DFT-r2SCAN run on MoSi2 [P6222], (10-11) surface, C40 structure, 17.0 Å slab, relaxed in the 1×1 cell, a cut that shares one atomic plane's atoms between the two sides, with Si outermost on both sides (remark: r2SCAN probably overstates the clean faces' magnetism; treated as a metal, though r2SCAN gives it a small gap) finished: work function φ = 4.65 eV [observed: MoSi2 (I4/mmm): work function = 4.5 eV]
DD-PBE0 on HSE06 geometries run on IGZO [P2/m], lithium-for-zinc substitution adjacent to the fluorine interstitial, Ga and Zn ordered in rows, charge +1, spin 3/2, about C1 symmetry, nucleus: Ga with 5 O at 1.85 to 2.07 Å, 4.31 Å from the atom with the most spin (remark: the isotropic part lacks core polarization) finished: A_iso(⁶⁹Ga) = -38.4 MHz, b(⁶⁹Ga) (axial hf term, A∥ = a + 2b) = -1.03 MHz
r²SCAN+rVV10 run on single Zr atom on freestanding graphene with a divacancy reconstructed into three pentagons and three heptagons, relaxed adsorption geometry finished: Bader charge of Zr = 1.42 e, Hirshfeld magnetic moment of Zr = 1.25 μB, total spin moment M_tot = 2 μB, nearest-neighbor Zr–C distance = 2.32 angstrom
HSE06 on r²SCAN geometries run on amorphous In-Ga-Zn-O (In:Ga:Zn = 2:1:1), O atom (bonded to 2 In, 1 Ga and 1 Zn; 2.54 Å from the defect) at an O vacancy (charge 0; the missing O was bonded to 1 In and 2 Ga; nearest metals In at 1.6 Å, Ga at 1.7 Å, Ga at 2.2 Å, Zn at 3.4 Å and Zn at 3.5 Å) (remark: such values missed their lab check; a learned potential made the glass) finished: ¹⁷O quadrupole coupling constant (C_Q) = 2.49 MHz
HSE06 on r²SCAN geometries run on Zn-site-doped ZnO (P63mc, [P]/([P]+[Zn]) = 6.25%, N_P = 2.6×10²¹ cm⁻³), periodic neutral doping, host r2SCAN lattice, single mirror plane at the site, without spin-orbit coupling (remark: this method missed its lab check) finished: band-filling shift of the absorption edge for as many electrons in the rigid bands of the dopant-free host = 1.999 eV, optical effective mass of the undoped host in the rigid-band approximation at the same electron concentration = 0.550 m₀, unscreened plasma energy of the undoped host in the rigid-band approximation at the same electron concentration = 2.57 eV
binary-encounter-Bethe (BEB) theory on G0W0 levels//ωB97X-D3(BJ) run on gaseous W(NtBu)2(NMe2)2, name: bis(tert-butylimido)bis(dimethylamido)tungsten (BTBMW) (remark: not checked against measurements) finished: σ_max (total electron-impact ionization) = 52.4 Å², electron energy at the ionization cross section maximum = 72 eV
r²SCAN+rVV10 run on OH-terminated α-cristobalite SiO2(101) with 4.9 single Si-OH groups per nm², band of the Si-O stretch of OH bonded to Si (mixed with the motion of the slab's own bonds; bend of OH bonded to Si; 5 modes per cell) at the reacting site before the step O-Hf(C5H5)(OH)2* + H2O → O-Hf(OH)3* + CpH (earlier: HfCp(NMe2)3 binds at O-H and loses NMe2 as HNMe2, then H2O replaces the grafted group's NMe2 with OH, releasing HNMe2 (twice)), supercell cross-section 1.6 nm² finished: average interatomic distance in the bonds that stretch = 1.624 angstrom, Cartesian force constant of the bonded pair projected onto the bond axis = 26.9 eV/Å², band composition (share of the assigned motion) = 62 %
DFT-PBEsol run on hydroxylated α-Al2O3(0001) slab bearing 15.3 bridging OH per square nanometer of surface, band of the O-H stretch of weakly hydrogen-bonded OH bonded to two Al (the lower in wavenumber of 2 such; one mode per cell) at the reacting site before the step O-SiMe3* + TiCl4 → O-TiCl3* + SiMe3Cl (earlier: SiMe3(NMe2) binds at O-H and loses NMe2 as HNMe2), supercell cross-section 1.4 nm² (remark: not checked against measurements) finished: infrared band strength per cell for out-of-plane polarisation = 50 km/mol
harmonic transition-state theory on rev-vdW-DF2 run on reaction Pt(CH3)3(Cp)* → Pt(CH3)3* + (Cp)* on Si-terminated PtSi(011) (axes b < a < c) precovered with 2.5 H per nm², cell cross-section 1.58 nm^2 (remark: this method missed its lab check on clean surfaces' barriers; the path may rise further; only an estimate, as no saddle converged; may be too fast, as any rise to the separated fragments isn't counted) finished: log10 of the forward rate coefficient in s⁻¹ at 200 °C = 9.8, log10 of the forward rate coefficient in s⁻¹ at 300 °C = 10.3, log10 of the forward rate coefficient in s⁻¹ at 400 °C = 10.6
DFT-r2SCAN run on bixbyite In2O3 [Ia-3], Ti on In's site next to a vacancy of In, on the In site with 6 O neighbours at a mean 2.18 Å and the In site with 6 O neighbours at a mean 2.19 Å, net spin 1 μB at charge +1 and 0 μB at charge 0 (remark: one charge is never the lowest (negative U); a lower electronic state was found; such barriers missed their lab check, and real ones can be far lower) finished: classical barrier to electron trapping by the defect in charge state +1, from configuration-coordinate curves = 0.08 eV, activation barrier for capture of an electron at charge +1, Marcus model = 0.05 eV
r²SCAN+rVV10 on rev-vdW-DF2 geometries run on Si(110) with every atop Si site capped by one H atom, ordered monolayer of the alkene C12H7F17 (Si-H* + R-CH=CH2 → Si-CH2CH2R*, R = 1H,1H,2H,2H-perfluorodecyl), areal density 3.19 nm⁻², 2-molecule supercell (remark: this kind of calculation missed its lab check; such changes were mostly too negative) finished: change in work function after coating, taken as the vacuum-level step with band bending neglected = 0.62 eV
DD-PBE0 on HSE06 geometries run on magnesium oxide, boron-for-magnesium substitution adjacent to a scandium-for-magnesium substitution, charge -1, spin 1/2, about Cs symmetry, nucleus: O with 1 B at 1.37 Å and 5 Mg at 2.05 to 2.41 Å, 1.37 Å from the atom with the most spin finished: isotropic part of the ¹⁷O hyperfine tensor = -9.78 MHz, ¹⁷O dipolar hyperfine coupling T (A∥ = a_iso + 2T) = -13.5 MHz, ¹⁷O quadrupole coupling constant = 2.96 MHz, spin-up minus spin-down electron count in the atom's Voronoi cell = 0.069 electrons
RPBE run on SiO2 on Si0.75Ge0.25(001) pseudomorphic to Si, Si dangling bond (backed by two Si and one Ge, a model of the Pb1 centre) near the interface, 1.0 Å into the Si0.75Ge0.25 from interface 1, total charge 0, reaction: Si-Cl + H2O → Si-OH + HCl (remark: one path at one site in one model; an end point may not be fully relaxed; not checked against measurements) finished: initial-state energy E_IS referenced to the isolated neutral passivated dangling bond and H2O(g) = 0.14 eV, energy of the transition state with respect to a lone neutral passivated site and a free H2O molecule = 1.56 eV, relative energy of the final state (zero = neutral passivated site alone + H2O gas) = 0.85 eV
DFT-r2SCAN run on S-substituted 4H-SiC (P63mc, 2.78% of Si atoms replaced, dopant density 1.3×10²¹ cm⁻³), periodic array of neutral dopants, site beside 4 C (hexagonal), at the undoped r2SCAN lattice, second-lowest competing form, site symmetry 3m (remark: not checked against measurements) finished: energy relative to the preferred form with site symmetry m = 0.05 eV, interatomic distance from S averaged over its first nearest neighbors (1NN) = 2.009 angstrom, shortest S nearest-neighbor distance = 1.814 angstrom, d_max(S–NN) = 2.594 angstrom, S displacement from the substitutional site = 0.60 angstrom
DFT-r2SCAN run on Ni3Si [Pm-3m], Zn migration by the vacancy mechanism, on Ni's site, paired with a vacancy of Ni (remark: not checked against measurements) finished: impurity–vacancy binding energy (positive if attractive) = 0.15 eV
BEEF-vdW on rescaled rev-vdW-DF2 geometries run on inward sulfur diffusion at ZrSi2(021) (Si-terminated), axes c < a < b, 1.6 S atoms/nm², from its most stable site up to 2.58 Å deep to that 2.58 to 5.16 Å deep (remark: not checked against measurements; metastable, as a structure with a displaced host atom lies over 1 eV lower; a lower route may have been missed; the saddle leads to a state with a displaced host atom; not the effective barrier, as the route passes a lower minimum that would trap the atom) finished: saddle-point energy relative to the initial site, ZPE not included = 1.85 eV
ωB97M-V/C-PCM//B3LYP-D4 run on the aqueous cleavage of the Ge-O bond of Ge(OH)3-OGe(OH)3 (a cluster model of GeO2) by H3PO4, 1 further explicit water, etchant at 1 mol/L, associative path (remark: this method missed its lab check) finished: activation free energy at 25 °C (largest rise from the reactants or any earlier minimum) = 34.3 kJ mol⁻¹, log10 of the per-bond transition state theory rate in s⁻¹ at 25 °C in 1 M etchant = 6.8
DFT-r2SCAN run on amorphous In-Ga-Zn-O (In:Ga:Zn = 1:4:1), O atom (bonded to 2 In, 1 Ga and 1 Zn; 3.14 Å from the defect) at an O vacancy holding two H (charge 0; as two H on metals; the missing O was bonded to 1 In, 1 Ga and 2 Zn; nearest metals Zn at 1.9 Å, Zn at 2.0 Å, In at 2.2 Å, Ga at 2.3 Å and Ga at 3.6 Å) (remark: such values missed their lab check; a learned potential made the glass; includes a lasting rearrangement of the glass) finished: ¹⁷O quadrupole coupling constant (C_Q) = -2.49 MHz, quadrupolar asymmetry parameter η_Q = 0.34
harmonic transition-state theory on optB88-vdW//rev-vdW-DF2 run on the reaction Ir(MeCp)(chd)* + O* → Ir(chd)* + cyclo[C(CH3)(O)CHCHCHCH]* on Ir(111) precovered with 7.4 O per nm², 1.61 nm² cell, chd: 1,3-cyclohexadiene (remark: the same calculation in rev-vdW-DF2 missed its lab check on clean surfaces' barriers; an adsorbed state may be short-lived; the path may rise further; only an estimate, as no saddle converged; may be too fast, as any rise to the separated fragments isn't counted) finished: 200 °C forward rate constant per site at unit coverages, log10(k/s⁻¹) = -6.0, 300 °C forward rate constant per site at unit coverages, log10(k/s⁻¹) = -2.5, 400 °C forward rate constant per site at unit coverages, log10(k/s⁻¹) = -0.1
DFT-HSE06 run on ordered Mg0.25Zn0.75Se [P-43m], carbon-for-zinc substitution, chemically ordered alloy (remark: a charge may not be stable; the host's gap may be too narrow) finished: transition level ε(+/0) measured from the VBM = 1.69 eV, transition level ε(+/0) measured down from the CBM = 0.95 eV, transition level ε(0/-) measured from the VBM = 1.82 eV, transition level ε(0/-) measured down from the CBM = 0.82 eV, transition level ε(-/3-) measured from the VBM = 2.58 eV, transition level ε(-/3-) measured down from the CBM = 0.06 eV
PW6B95-D3(BJ)//ωB97X-D3(BJ) run on the gas-phase ligand exchange Zr(N(CH3)2)4 + AlH3 → ZrH(N(CH3)2)3 + AlH2(N(CH3)2) (remark: not checked against measurements) finished: enthalpy change of the reaction at 298 K = -6.4 kJ mol⁻¹
HSE06 ΔSCF on r²SCAN+rVV10 geometries run on bare wurtzite ZnO(10-10), surface Zn atom (bonded to H and 3 O; 0.3 Å above the adsorbate-free surface's top heavy atom) beside reacted GeH4 (split into GeH3 (on O) and H (on Zn)), coverage 0.75 per nm² (remark: its lab check passed, but had no case like this; other products may be lower) finished: binding energy offset of the zinc 2p3/2 photoemission peak from the substrate's own peak = 0.35 eV
PBEsol on HSE06 geometries run on aluminum nitride, germanium-for-aluminum substitution adjacent to a lithium-for-aluminum substitution, charge 0, spin 1/2, about Cs symmetry, nucleus: Ge with 4 N at 1.82 to 1.89 Å, part of the defect, 4.93 Å from the atom with the most spin (remark: the isotropic part lacks core polarization) finished: ⁷³Ge isotropic HF parameter a = -0.19 MHz, ⁷³Ge dipolar hyperfine constant T (A∥ = a_iso + 2T) = -0.13 MHz
LAK ΔSCF on r²SCAN geometries run on amorphous ternary oxide containing indium and zinc in a mole ratio of 2 to 1, In atom (with a share of the trapped electrons; neighbours O at 2.10, 2.12 and 2.21 Å; nearest metal In at 2.85 Å; 2.49 Å from the defect) at interstitial H (charge -1; as a hydroxyl; nearest metals Zn at 2.4 Å, In at 2.5 Å, Zn at 2.6 Å, In at 2.8 Å and In at 3.1 Å) (remark: not checked against measurements; a learned potential made the glass; metals trap two of the electrons, and in HSE06 such forms are almost never as stable as charge +1; includes a lasting rearrangement of the glass; without the cell's charged background, about 0.2 eV higher per unit of positive charge) finished: In 3d BE shift vs. mean In BE of the defect-free film = -0.01 eV
optB86b-vdW on r²SCAN geometries run on molybdenum mononitride [Pnma], Ge solute, chemical potentials bounded by the elemental phases or spontaneous vacancy formation, competing compounds not considered (remark: the same calculation in r2SCAN missed its lab check; the perfect host can distort, which makes this less sure; this route is in doubt) finished: activation energy for Mo-vacancy-mediated diffusion at equilibrium under Mo-rich conditions, referenced to the most stable site = 3.17 eV, equilibrium activation energy for diffusion by the Mo vacancy mechanism, relative to its most stable site (N-rich limit) = 2.09 eV
r²SCAN+rVV10 run on a shorted capacitor of wurtzite Al0.67Sc0.33N (0001) between Mo(110) electrodes, 8 cation planes thick, ordered alloy with zigzag chains of the rarer cation, bcc Mo strained to fit the film, abrupt single-domain model, with 1/3 N removed for each outermost cation at its top interface, polarized away from the top interface (remark: not checked against measurements) finished: E_⊥ in the film (normal to the film plane, negative if opposing P) = 3.5 MV/cm
ωB97M-V//r²SCAN+rVV10 run on MgF2(s) [P42/mnm], etch reaction MgF2(s) + NMe3(g) → MgF2(NMe3)(g) (remark: only r2SCAN+rVV10 has a lab check's verdict) finished: overall reaction energy per atom removed = 2.85 eV
ωB97M-V/SMD//B3LYP-D4 run on process H2O2 + SiH3(OH) → H2O + SiH2(OH)2 in the aqueous phase, 1 M undissociated species in pure water, implicit solvent only (remark: checked against only a few measurements) finished: reaction free energy at 25 °C = -441.7 kJ mol⁻¹, E_el(products) − E_el(reactants) = -459.1 kJ mol⁻¹
harmonic transition-state theory on r²SCAN+rVV10//rev-vdW-DF2 run on CH3CH(CH3)OH(ads) → CH3CH(CH3)O(ads) + H(ads) on Ru(0001) at a CH2CHCH2 precoverage of 2.9 nm⁻², cell cross-section 1.02 nm^2 (remark: the same calculation in rev-vdW-DF2 missed its lab check on clean surfaces' barriers; may be too fast, as any rise to the separated fragments isn't counted) finished: log10 of the forward rate coefficient in s⁻¹ at 200 °C = 9.7, log10 of the forward rate coefficient in s⁻¹ at 300 °C = 10.3, log10 of the forward rate coefficient in s⁻¹ at 400 °C = 10.6
HSE06 on r²SCAN geometries run on amorphous In-Ga-Zn-O (In:Ga:Zn = 2:1:2), Zn atom (bonded to 5 O; to 4 O without the defect; 3.80 Å from the defect) at an O vacancy (charge +2; the missing O was bonded to 3 In; nearest metals In at 2.3 Å, In at 2.4 Å, In at 2.5 Å, Zn at 3.2 Å and In at 3.4 Å) (remark: such values missed their lab check; a learned potential made the glass; includes a lasting rearrangement of the glass) finished: zinc-67 quadrupolar coupling C_Q = 20.6 MHz
LAK on r²SCAN geometries run on amorphous ternary oxide containing gallium and zinc in a mole ratio of 1 to 2, O atom (bonded to 1 Ga and 3 Zn; 2.75 Å from the defect) at an O vacancy holding one H (charge -1; as H on metal; the missing O was bonded to 4 Zn; nearest metals Zn at 1.8 Å, Zn at 1.8 Å, Zn at 2.0 Å, Zn at 2.2 Å and Ga at 3.1 Å) (remark: such values missed their lab check; a learned potential made the glass; it may ionize in a larger cell; metals trap two of the electrons, and in HSE06 such forms are almost never as stable as charge +1) finished: ¹⁷O quadrupole coupling constant (C_Q) = -2.83 MHz
r²SCAN+rVV10 run on otherwise adsorbate-free InP(110) surface, reaction C2H5* → C2H5(g) (desorption of a radical) at a surface In atom, with a bare neighbouring P atom, 1.47 nm² surface cell finished: In–C bond length in the reactant state, before scission = 2.18 angstrom